First-principles data

1. TaRuCoZn (space group F-43m), neutral Ta-on-Co antisite, 32-atom cell, from the pure elements: OFR2 (remark: doubtful: it includes the strain energy of another functional's geometry) formation enthalpy 1.97 eV
2. orthorhombic Pb3SnS4 (space group Amm2), neutral Sn on the S site (next to 3 Pb and 2 Sn), relative to the pure elements, supercell of 24 atoms: r2SCAN+rVV10 formation enthalpy 3.05 eV
3. tetragonal TaFePt14 (space group P4/mmm), neutral C in an interstitial position, relative to the pure elements, supercell of 32 atoms: DFT-LDA (remark: doubtful: it includes the strain energy of another functional's geometry) formation enthalpy 1.48 eV
4. monoclinic SrAg9Zn3 (space group C2/m), neutral O in an interstitial position, relative to the pure elements, supercell of 26 atoms: r2SCAN+D4 formation enthalpy -2.05 eV
5. triclinic MgC5P2H16O9Cl2 (space group P-1), neutral vacancy on the O sublattice (site 1 of 9), relative to the pure elements, supercell of 70 atoms: r2SCAN+rVV10 formation enthalpy 3.57 eV
6. rhombohedral Zr2Ti2VC5 (space group R-3m), neutral vacancy on the vanadium sublattice, relative to the pure elements, supercell of 40 atoms: r2SCAN meta-GGA formation enthalpy 6.98 eV
7. trigonal K2PdNiH6 (space group P-3m1), neutral Ni self-interstitial, relative to the pure elements, supercell of 30 atoms: DFT (PBEsol) formation enthalpy 1.29 eV
8. tetragonal Ru2NiCu (space group P4/mmm), neutral Cu on the Ru site, relative to the pure elements, supercell of 36 atoms: optB88-vdW (remark: doubtful: it includes the strain energy of another functional's geometry) formation enthalpy -0.49 eV
9. LaYPd2 (space group P4/mmm), neutral La vacancy, 32-atom cell, from the pure elements: r2SCAN meta-GGA (remark: doubtful) formation enthalpy 1.07 eV
10. monoclinic Mg6InGa5 (space group C2/m), neutral Ga self-interstitial, relative to the pure elements, supercell of 24 atoms: DFT (PBEsol) formation enthalpy 0.88 eV
11. tetragonal BaNbAs (space group P4/nmm), neutral O in an interstitial position, relative to the pure elements, supercell of 24 atoms: MS-PBEl (remark: doubtful: it includes the strain energy of another functional's geometry) formation enthalpy -3.70 eV
12. tetragonal Ca5Pd4Au (space group P4/mmm), neutral Ca on the Pd site (next to 8 Ca and 6 Pd), relative to the pure elements, supercell of 40 atoms: r2SCAN meta-GGA formation enthalpy 2.24 eV
13. monoclinic Sc4GeO8 (space group C2/m), neutral vacancy on the Sc sublattice (4-fold site), relative to the pure elements, supercell of 26 atoms: SevenNet-l3i5+D3(BJ) (machine-learned potential) formation enthalpy 12.21 eV
14. HfZrCTe (space group P-3m1), neutral C vacancy (next to 6 Zr), 32-atom cell, from the pure elements: SevenNet-0 (machine-learned potential) formation enthalpy 2.16 eV
15. orthorhombic YSc2O4 (space group Cmcm), neutral Sc on the Y site, relative to the pure elements, supercell of 42 atoms: HSE06 hybrid DFT (remark: doubtful: it includes the strain energy of another functional's geometry) formation enthalpy 0.25 eV
16. Zr2MoB6 (space group P6/mmm), neutral B interstitial, 27-atom cell, from the pure elements: optB86b-vdW (remark: doubtful: it includes the strain energy of another functional's geometry) formation enthalpy 3.95 eV
17. trigonal Sr3PdSn3Bi2 (space group P31m), neutral Sn on the Bi site, relative to the pure elements, supercell of 27 atoms: r2SCAN meta-GGA formation enthalpy 0.30 eV
18. tetragonal Pt8Cu (space group I4/mmm), neutral Cu on the Pt site (next to 2 Cu and 10 Pt), 27-atom cell, Pt-rich growth conditions: PET-MAD-S 1.6 (machine-learned potential) formation enthalpy 0.09 eV
19. orthorhombic Ge3Si (space group Cmcm), neutral Si on the Ge site (next to 4 Ge), 32-atom cell, Ge-rich growth conditions: LAK (remark: doubtful: it includes the strain energy of another functional's geometry) formation enthalpy -0.21 eV
20. tetragonal LaRuIn5 (space group P4/mmm), neutral vacancy on the La sublattice, relative to the pure elements, supercell of 28 atoms: r2SCAN-L (remark: doubtful: it includes the strain energy of another functional's geometry) formation enthalpy 3.12 eV
21. tetragonal PdZn3 (space group I4/mmm), neutral Zn on the Pd site, 36-atom cell, Zn-rich growth conditions: MACE-MPA-0 (machine-learned potential) formation enthalpy 0.08 eV
22. BeHgZn2Te4 (space group I-4), neutral Cu interstitial, 32-atom cell, from the pure elements: PET-OMat-S+D3(BJ) (machine-learned potential) formation enthalpy 1.54 eV
23. tetragonal Hf4CuGa (space group P4/mcc), neutral B in an interstitial position, relative to the pure elements, supercell of 24 atoms: DFT (PBEsol) formation enthalpy 0.07 eV
24. trigonal K2Pb2Ge2O7 (space group P-3), neutral vacancy on the O sublattice (2-fold site), relative to the pure elements, supercell of 26 atoms: DFT-LDA formation enthalpy 3.82 eV